Simulation summary

Calculations on BaLu2O4 in Pnma (temperature: 300, mass of: Lu, mass: 88.9) with Boltzmann equation in r²SCAN, with Lu's mass set to 88.9 yield a relative coherence contribution to the lattice thermal conductivity at 300 K (BTE, r2SCAN, one element's mass changed) of 6.42 %, a four-phonon scattering fraction for heat-carrying modes at 300 K from the Boltzmann transport equation with r2SCAN and an altered atomic mass for one element of 4.3 %, a κ-weighted median phonon MFP at 300 K with mass substitution on one element (Boltzmann transport, r2SCAN meta-GGA) of 39.8 nm, a lattice thermal conductivity along the a axis at 300 K from the Boltzmann transport equation in r2SCAN with the atomic mass of one element changed of 4.70 W m-1 K-1, a b-axis lattice thermal conductivity at 300 K (BTE, r2SCAN) with the atomic mass of one element changed of 10.14 W m-1 K-1 and a lattice thermal conductivity along the c axis at 300 K (BTE, r2SCAN, one element's mass modified) of 4.05 W m-1 K-1.
With Boltzmann equation in r²SCAN, with Y's mass set to 45, we obtain for La3YO6 in Ia-3 (temperature: 300, grain: 20, mass of: Y, mass: 45.0) a relative coherence contribution to the lattice thermal conductivity at 300 K (BTE, r2SCAN, one element's mass changed) of 8.15 %, a four-phonon scattering fraction for heat-carrying modes at 300 K from the Boltzmann transport equation with r2SCAN and an altered atomic mass for one element of 2.4 %, a κ-weighted median phonon MFP at 300 K with mass substitution on one element (Boltzmann transport, r2SCAN meta-GGA) of 81.8 nm, a lattice thermal conductivity along the a axis at 300 K from the Boltzmann transport equation in r2SCAN with the atomic mass of one element changed of 6.19 W m-1 K-1, a b-axis lattice thermal conductivity at 300 K (BTE, r2SCAN) with the atomic mass of one element changed of 6.19 W m-1 K-1 and a lattice thermal conductivity along the c axis at 300 K (BTE, r2SCAN, one element's mass modified) of 6.19 W m-1 K-1.
With Boltzmann equation in r²SCAN, with Zn's mass set to 28, we obtain for wurtsalt ZnZrN2 in P3m1 (temperature: 300, grain: 2, mass of: Zn, mass: 28.0) a relative coherence contribution to the lattice thermal conductivity at 300 K (BTE, r2SCAN, one element's mass changed) of 3.00 %, a four-phonon scattering fraction for heat-carrying modes at 300 K from the Boltzmann transport equation with r2SCAN and an altered atomic mass for one element of 9.0 %, a κ-weighted median phonon MFP at 300 K with mass substitution on one element (Boltzmann transport, r2SCAN meta-GGA) of 44.2 nm, a lattice thermal conductivity along the a axis at 300 K from the Boltzmann transport equation in r2SCAN with the atomic mass of one element changed of 9.89 W m-1 K-1, a b-axis lattice thermal conductivity at 300 K (BTE, r2SCAN) with the atomic mass of one element changed of 9.89 W m-1 K-1 and a lattice thermal conductivity along the c axis at 300 K (BTE, r2SCAN, one element's mass modified) of 9.05 W m-1 K-1.
With Boltzmann equation in r²SCAN+rVV10, with Hg's mass set to 66, we obtain for HgGa4As4Se in R3m (temperature: 300, mass of: Hg, mass: 66.0) a relative coherence contribution to the lattice thermal conductivity at 300 K (BTE, r2SCAN, one element's mass changed) of 6.52 %, a four-phonon scattering fraction for heat-carrying modes at 300 K from the Boltzmann transport equation with r2SCAN and an altered atomic mass for one element of 23.1 %, a κ-weighted median phonon MFP at 300 K with mass substitution on one element (Boltzmann transport, r2SCAN meta-GGA) of 14.9 nm, a lattice thermal conductivity along the a axis at 300 K from the Boltzmann transport equation in r2SCAN with the atomic mass of one element changed of 4.44 W m-1 K-1, a b-axis lattice thermal conductivity at 300 K (BTE, r2SCAN) with the atomic mass of one element changed of 4.44 W m-1 K-1 and a lattice thermal conductivity along the c axis at 300 K (BTE, r2SCAN, one element's mass modified) of 1.70 W m-1 K-1.
Calculations on Al2Si2O7 in P21/c (temperature: 300, grain: 20, mass of: Al, mass: 69.7) with Boltzmann equation in r²SCAN, with Al's mass set to 69.7 yield a relative coherence contribution to the lattice thermal conductivity at 300 K (BTE, r2SCAN, one element's mass changed) of 2.24 %, a four-phonon scattering fraction for heat-carrying modes at 300 K from the Boltzmann transport equation with r2SCAN and an altered atomic mass for one element of 5.9 %, a κ-weighted median phonon MFP at 300 K with mass substitution on one element (Boltzmann transport, r2SCAN meta-GGA) of 113.4 nm, a lattice thermal conductivity along the a axis at 300 K from the Boltzmann transport equation in r2SCAN with the atomic mass of one element changed of 16.68 W m-1 K-1, a b-axis lattice thermal conductivity at 300 K (BTE, r2SCAN) with the atomic mass of one element changed of 15.87 W m-1 K-1 and a lattice thermal conductivity along the c axis at 300 K (BTE, r2SCAN, one element's mass modified) of 15.37 W m-1 K-1.
With Boltzmann equation in r²SCAN, with S's mass set to 127.6, we obtain for Cu2CdGeTe2S2 in C2 (temperature: 300, mass of: S, mass: 127.6) a relative coherence contribution to the lattice thermal conductivity at 300 K (BTE, r2SCAN, one element's mass changed) of 2.33 %, a four-phonon scattering fraction for heat-carrying modes at 300 K from the Boltzmann transport equation with r2SCAN and an altered atomic mass for one element of 13.7 %, a κ-weighted median phonon MFP at 300 K with mass substitution on one element (Boltzmann transport, r2SCAN meta-GGA) of 85.5 nm, a lattice thermal conductivity along the a axis at 300 K from the Boltzmann transport equation in r2SCAN with the atomic mass of one element changed of 3.73 W m-1 K-1, a b-axis lattice thermal conductivity at 300 K (BTE, r2SCAN) with the atomic mass of one element changed of 3.74 W m-1 K-1 and a lattice thermal conductivity along the c axis at 300 K (BTE, r2SCAN, one element's mass modified) of 4.06 W m-1 K-1.
Calculations on ZnInAlTe4 in I-4 (temperature: 300, mass of: Al, mass: 114.8) with Boltzmann equation in r²SCAN, with Al's mass set to 114.8 yield a relative coherence contribution to the lattice thermal conductivity at 300 K (BTE, r2SCAN, one element's mass changed) of 1.02 %, a four-phonon scattering fraction for heat-carrying modes at 300 K from the Boltzmann transport equation with r2SCAN and an altered atomic mass for one element of 9.4 %, a κ-weighted median phonon MFP at 300 K with mass substitution on one element (Boltzmann transport, r2SCAN meta-GGA) of 96.6 nm, a lattice thermal conductivity along the a axis at 300 K from the Boltzmann transport equation in r2SCAN with the atomic mass of one element changed of 4.08 W m-1 K-1, a b-axis lattice thermal conductivity at 300 K (BTE, r2SCAN) with the atomic mass of one element changed of 4.08 W m-1 K-1 and a lattice thermal conductivity along the c axis at 300 K (BTE, r2SCAN, one element's mass modified) of 5.10 W m-1 K-1.
With Boltzmann equation in r²SCAN+rVV10, with Ba's mass set to 40.1, we obtain for Ba3In2P4 in C2/c (temperature: 300, mass of: Ba, mass: 40.1) a relative coherence contribution to the lattice thermal conductivity at 300 K (BTE, r2SCAN, one element's mass changed) of 10.11 %, a four-phonon scattering fraction for heat-carrying modes at 300 K from the Boltzmann transport equation with r2SCAN and an altered atomic mass for one element of 7.2 %, a κ-weighted median phonon MFP at 300 K with mass substitution on one element (Boltzmann transport, r2SCAN meta-GGA) of 42.1 nm, a lattice thermal conductivity along the a axis at 300 K from the Boltzmann transport equation in r2SCAN with the atomic mass of one element changed of 2.02 W m-1 K-1, a b-axis lattice thermal conductivity at 300 K (BTE, r2SCAN) with the atomic mass of one element changed of 2.09 W m-1 K-1 and a lattice thermal conductivity along the c axis at 300 K (BTE, r2SCAN, one element's mass modified) of 1.87 W m-1 K-1.
With Boltzmann equation in r²SCAN, with Lu's mass set to 66, we obtain for LuZn3GaO6 in R3m (temperature: 300, mass of: Lu, mass: 66.0) a relative coherence contribution to the lattice thermal conductivity at 300 K (BTE, r2SCAN, one element's mass changed) of 1.47 %, a four-phonon scattering fraction for heat-carrying modes at 300 K from the Boltzmann transport equation with r2SCAN and an altered atomic mass for one element of 7.4 %, a κ-weighted median phonon MFP at 300 K with mass substitution on one element (Boltzmann transport, r2SCAN meta-GGA) of 75.3 nm, a lattice thermal conductivity along the a axis at 300 K from the Boltzmann transport equation in r2SCAN with the atomic mass of one element changed of 22.61 W m-1 K-1, a b-axis lattice thermal conductivity at 300 K (BTE, r2SCAN) with the atomic mass of one element changed of 22.61 W m-1 K-1 and a lattice thermal conductivity along the c axis at 300 K (BTE, r2SCAN, one element's mass modified) of 9.75 W m-1 K-1.
Calculations on CaPtTeO6 in P312 (temperature: 300, mass of: Ca, mass: 138.9) with Boltzmann equation in r²SCAN, with Ca's mass set to 138.9 yield a relative coherence contribution to the lattice thermal conductivity at 300 K (BTE, r2SCAN, one element's mass changed) of 0.84 %, a four-phonon scattering fraction for heat-carrying modes at 300 K from the Boltzmann transport equation with r2SCAN and an altered atomic mass for one element of 6.4 %, a κ-weighted median phonon MFP at 300 K with mass substitution on one element (Boltzmann transport, r2SCAN meta-GGA) of 45.1 nm, a lattice thermal conductivity along the a axis at 300 K from the Boltzmann transport equation in r2SCAN with the atomic mass of one element changed of 14.65 W m-1 K-1, a b-axis lattice thermal conductivity at 300 K (BTE, r2SCAN) with the atomic mass of one element changed of 14.65 W m-1 K-1 and a lattice thermal conductivity along the c axis at 300 K (BTE, r2SCAN, one element's mass modified) of 5.66 W m-1 K-1.
With Boltzmann equation in r²SCAN+rVV10, with Hg's mass set to 112.4, we obtain for Hg2CdZnS4 in I-42m (temperature: 300, mass of: Hg, mass: 112.4) a relative coherence contribution to the lattice thermal conductivity at 300 K (BTE, r2SCAN, one element's mass changed) of 12.85 %, a four-phonon scattering fraction for heat-carrying modes at 300 K from the Boltzmann transport equation with r2SCAN and an altered atomic mass for one element of 43.5 %, a κ-weighted median phonon MFP at 300 K with mass substitution on one element (Boltzmann transport, r2SCAN meta-GGA) of 6.6 nm, a lattice thermal conductivity along the a axis at 300 K from the Boltzmann transport equation in r2SCAN with the atomic mass of one element changed of 1.26 W m-1 K-1, a b-axis lattice thermal conductivity at 300 K (BTE, r2SCAN) with the atomic mass of one element changed of 1.26 W m-1 K-1 and a lattice thermal conductivity along the c axis at 300 K (BTE, r2SCAN, one element's mass modified) of 0.86 W m-1 K-1.
Calculations on ZnBe3Te4 in R3m (temperature: 300, mass of: Te, mass: 32.1) with Boltzmann equation in r²SCAN, with Te's mass set to 32.1 yield a relative coherence contribution to the lattice thermal conductivity at 300 K (BTE, r2SCAN, one element's mass changed) of 0.75 %, a four-phonon scattering fraction for heat-carrying modes at 300 K from the Boltzmann transport equation with r2SCAN and an altered atomic mass for one element of 9.0 %, a κ-weighted median phonon MFP at 300 K with mass substitution on one element (Boltzmann transport, r2SCAN meta-GGA) of 101.4 nm, a lattice thermal conductivity along the a axis at 300 K from the Boltzmann transport equation in r2SCAN with the atomic mass of one element changed of 28.65 W m-1 K-1, a b-axis lattice thermal conductivity at 300 K (BTE, r2SCAN) with the atomic mass of one element changed of 28.65 W m-1 K-1 and a lattice thermal conductivity along the c axis at 300 K (BTE, r2SCAN, one element's mass modified) of 10.92 W m-1 K-1.
With Boltzmann equation in r²SCAN+rVV10, with Cd's mass set to 24.3, we obtain for chalcopyrite CdSnP2 (temperature: 300, mass of: Cd, mass: 24.3) a relative coherence contribution to the lattice thermal conductivity at 300 K (BTE, r2SCAN, one element's mass changed) of 0.74 %, a four-phonon scattering fraction for heat-carrying modes at 300 K from the Boltzmann transport equation with r2SCAN and an altered atomic mass for one element of 12.5 %, a κ-weighted median phonon MFP at 300 K with mass substitution on one element (Boltzmann transport, r2SCAN meta-GGA) of 262.8 nm, a lattice thermal conductivity along the a axis at 300 K from the Boltzmann transport equation in r2SCAN with the atomic mass of one element changed of 18.77 W m-1 K-1, a b-axis lattice thermal conductivity at 300 K (BTE, r2SCAN) with the atomic mass of one element changed of 18.77 W m-1 K-1 and a lattice thermal conductivity along the c axis at 300 K (BTE, r2SCAN, one element's mass modified) of 19.82 W m-1 K-1.
Calculations on ordered Ga0.5Al0.5P in P-4m2 (temperature: 300, grain: 20, mass of: Ga, mass: 27.0) with Boltzmann equation in r²SCAN, with Ga's mass set to 27 yield a relative coherence contribution to the lattice thermal conductivity at 300 K (BTE, r2SCAN, one element's mass changed) of 0.06 %, a four-phonon scattering fraction for heat-carrying modes at 300 K from the Boltzmann transport equation with r2SCAN and an altered atomic mass for one element of 8.2 %, a κ-weighted median phonon MFP at 300 K with mass substitution on one element (Boltzmann transport, r2SCAN meta-GGA) of 207.7 nm, a lattice thermal conductivity along the a axis at 300 K from the Boltzmann transport equation in r2SCAN with the atomic mass of one element changed of 97.83 W m-1 K-1, a b-axis lattice thermal conductivity at 300 K (BTE, r2SCAN) with the atomic mass of one element changed of 97.83 W m-1 K-1 and a lattice thermal conductivity along the c axis at 300 K (BTE, r2SCAN, one element's mass modified) of 94.29 W m-1 K-1.
Calculations on Mg3Te2Se in Cc (temperature: 300, mass of: Mg, mass: 112.4) with Boltzmann equation in r²SCAN+rVV10, with Mg's mass set to 112.4 yield a relative coherence contribution to the lattice thermal conductivity at 300 K (BTE, r2SCAN, one element's mass changed) of 2.44 %, a four-phonon scattering fraction for heat-carrying modes at 300 K from the Boltzmann transport equation with r2SCAN and an altered atomic mass for one element of 13.6 %, a κ-weighted median phonon MFP at 300 K with mass substitution on one element (Boltzmann transport, r2SCAN meta-GGA) of 117.2 nm, a lattice thermal conductivity along the a axis at 300 K from the Boltzmann transport equation in r2SCAN with the atomic mass of one element changed of 6.10 W m-1 K-1, a b-axis lattice thermal conductivity at 300 K (BTE, r2SCAN) with the atomic mass of one element changed of 5.45 W m-1 K-1 and a lattice thermal conductivity along the c axis at 300 K (BTE, r2SCAN, one element's mass modified) of 5.98 W m-1 K-1.
Calculations on SrSiN2 in P2_1/c (temperature: 300, mass of: Sr, mass: 137.3) with Boltzmann equation in r²SCAN, with Sr's mass set to 137.3 yield a relative coherence contribution to the lattice thermal conductivity at 300 K (BTE, r2SCAN, one element's mass changed) of 7.90 %, a four-phonon scattering fraction for heat-carrying modes at 300 K from the Boltzmann transport equation with r2SCAN and an altered atomic mass for one element of 10.0 %, a κ-weighted median phonon MFP at 300 K with mass substitution on one element (Boltzmann transport, r2SCAN meta-GGA) of 4.8 nm, a lattice thermal conductivity along the a axis at 300 K from the Boltzmann transport equation in r2SCAN with the atomic mass of one element changed of 3.14 W m-1 K-1, a b-axis lattice thermal conductivity at 300 K (BTE, r2SCAN) with the atomic mass of one element changed of 4.08 W m-1 K-1 and a lattice thermal conductivity along the c axis at 300 K (BTE, r2SCAN, one element's mass modified) of 5.14 W m-1 K-1.